Computed values

Formula; Symmetry; System; Method; Remark; Result
Y6InBiCO; No. 216; -; SCAN; -; calculated band gap 0.00 eV
intermetallic Sc3AuIn2; No. 123; -; LAK; -; volume 22.5 Å³/atom
ThTeF2; No. 59; uniaxially strained by -1.6% along [001]; OFR2; -; volume 18.9 Å³/atom
titanium vanadium boride (Ti2VB6); No. 191; -; DFT-PBEsol; -; bulk modulus 276 GPa
CsBC; No. 187; -; DFT-PBEsol; -; "elastic constant C44 43.02 GPa; longitudinal speed of sound in a polycrystal 6.111 km/s; transverse speed of sound in a polycrystal 3.746 km/s; elastic Debye temperature 506.6 K"
Ti3Ni2PdGe3; Amm2; -; DFT-PBEsol; -; "longitudinal speed of sound in a polycrystal 6.061 km/s; transverse speed of sound in a polycrystal 3.265 km/s; elastic Debye temperature 449.5 K"
rock-salt ScS; No. 225; uniaxially strained by +3.6% along [110]; PET-OMat-S (machine-learned potential); -; "energy relative to the unstrained cell 5.650 meV/atom; uniaxial stress, positive in tension 3.068 GPa"
MgCdHg2Se4; I-42m; -; MS-B86bl; -; hole mass (harmonic mean over directions) 0.157 m_e
Sr3PdAl3Ge2; P-62m; -; DFT-PBEsol; doubtful; density of states within about 0.2 eV of the Fermi level 0.420 states/eV per atom
ordered PtS1.75Te0.25; No. 160; constrained to the Mo4S7Te lattice; DFT-PBEsol; doubtful: the gap is so narrow that the bands may be crossed or inverted; calculated band gap 0.09 eV
RbCdYBrCl5; No. 1; -; LAK; doubtful: it includes the strain energy of another functional's geometry; formation energy -2.19 eV/atom
Sc4As3Se; No. 65; -; MACE-MPA-0 (machine-learned potential); -; formation energy -1.48 eV/atom
MgGePAs; I212121; on the lattice of MgSnPAs; DFT-PBEsol; doubtful; static dielectric constant 15.7
AuSnSb2; Cmmm; at 0.5 GPa; rev-vdW-DF2; doubtful; density of states within about 0.2 eV of the Fermi level 0.493 states/eV per atom
AlB5P5As; No. 6; uniaxial ε_[010] = +2%, ε_⊥ = 0; DFT (LDA); doubtful: the gap is so narrow that the bands may be crossed or inverted; calculated smallest direct gap 0.193 eV
LiCaP; P-6m2; -; DFT-r2SCAN; -; "density 2.168 g/cm³; mean distance to the nearest neighbour 2.638 Å; lattice constant a 4.151 Å; lattice constant c 4.003 Å; mean distance from the Ca site to its 12 nearest neighbours 3.122 Å"
zinc nickel antimonide (ZnNiSb2); No. 164; -; DFT-PBEsol; without LO-TO splitting; highest zone-center phonon frequency 224 cm-1
MoB4; P63/mmc; -; PET-OMAD-S (machine-learned potential); -; "shear modulus (Hill average) 191.7 GPa; Young's modulus (Hill average) 461.8 GPa; elastic constant C11 449.5 GPa; elastic constant C12 104.0 GPa; elastic constant C13 124.8 GPa; elastic constant C33 835.1 GPa"
intermetallic Hf4RhZn; No. 123; -; DFT-HSE06; without LO-TO splitting; highest zone-center phonon frequency 176 cm-1
intermetallic Sc3HfZr2Ir6; No. 12; -; DFT-r2SCAN; -; "density 13.31 g/cm³; mean distance to the nearest neighbour 2.810 Å; lattice constant a 8.852 Å; lattice constant b 6.994 Å; lattice constant c 7.003 Å; β of the conventional cell 108.4 °"
intermetallic PdPtNi8; No. 83; -; DFT-PBEsol; -; "density of states within about 0.4 eV of the Fermi level 1.475 states/eV per atom; spin polarisation near the Fermi level -61.30 %; shear modulus (Hill average) 95.09 GPa; Young's modulus (Hill average) 250.7 GPa; highest zone-centre vibration of the computed cell 275.2 cm⁻¹; largest spin moment on one atom 0.693 μB"
intermetallic NiRh2; No. 71; constrained to the IrRh2 lattice; DFT (LDA); -; net magnetic moment 0.00 μB/atom
Mg2PbS3; P-3m1; -1% biaxial strain in the (0001) plane; DFT-PBEsol; -; "energy relative to the unstrained cell 1.654 meV/atom; mean in-plane stress, positive in tension -1.273 GPa"
strontium lead oxide (Sr3PbO4); No. 38; -; DFT-HSE06; -; volume 17.4 Å³/atom